DFT results

* NiRhCu4 (space group P4/mmm): r2SCAN+SOC nickel orbital moment m_orb for S ∥ c 0.017 Bohr magnetons, μ_orb of Ni (spins ∥ a) 0.014 Bohr magnetons, μ_orb of Rh (spins ∥ a) 0.065 Bohr magnetons
* Cs2CrCl4 (space group Cmce): r2SCAN+SOC chromium orbital moment m_orb for S ∥ c -0.018 Bohr magnetons, orbital magnetic moment of chromium with spins along the b axis -0.018 Bohr magnetons
* MgVCo2 (space group P4/mmm): r2SCAN+SOC μ_orb of Co (spins ∥ a) 0.047 Bohr magnetons
* C5H9GdN2O8 (space group C222_1): r2SCAN+SOC μ_orb of Gd (spins ∥ a) 0.014 Bohr magnetons, orbital magnetic moment of gadolinium with spins along the b axis 0.014 Bohr magnetons
* Tl2TcBr5Cl (space group I4mm): r2SCAN+SOC technetium orbital moment m_orb for S ∥ c 0.034 Bohr magnetons, μ_orb of Tc (spins ∥ a) 0.016 Bohr magnetons
* Hg3MnTe4 (space group P-43m): r2SCAN+SOC manganese orbital moment m_orb for S ∥ c 0.023 Bohr magnetons, μ_orb of Mn (spins ∥ a) 0.022 Bohr magnetons
* Hg2TiV2S6 (space group C2/m): r2SCAN+SOC mL(V) with the spin axis along [1 0 −0.72] -0.023 Bohr magnetons
* MnBrF (space group P2_1/m): r2SCAN+SOC orbital magnetic moment of manganese with spins along the b axis 0.007 Bohr magnetons, mL(Mn) with the spin axis along [−0.37 0 1] 0.007 Bohr magnetons
* InVCl4 (space group C2/c): r2SCAN+SOC orbital magnetic moment of vanadium with spins along [3 0 −1] -0.037 Bohr magnetons
* C18H16MnN5O4 (space group P-1): r2SCAN+SOC mL(Mn) with the spin axis along [0.48 0.90 1] -0.002 Bohr magnetons
* CrCo14Ni (space group P4/mmm): r2SCAN+SOC nickel orbital moment m_orb for S ∥ c 0.051 Bohr magnetons
* Cu2ZnMnS4 (space group I-42m): r2SCAN+SOC manganese orbital moment m_orb for S ∥ c -0.002 Bohr magnetons, sulfur orbital moment m_orb for S ∥ c -0.002 Bohr magnetons, μ_orb of Mn (spins ∥ a) 0.003 Bohr magnetons, μ_orb of S (spins ∥ a) -0.002 Bohr magnetons